Calculated properties

V5MnFe4 (space group P4/mmm); DFT-PBEsol; formation energy from the elements -0.20 eV per atom
FeRh5Ga4 (space group #123); DFT-PBEsol; formation energy from the elements -0.58 eV per atom